When Au3SnBi2 (I4/mmm) is calculated with HSE12s, the lowest Γ-point phonon frequency excluding acoustic modes (imaginary reported as negative) is 16.40 cm-1.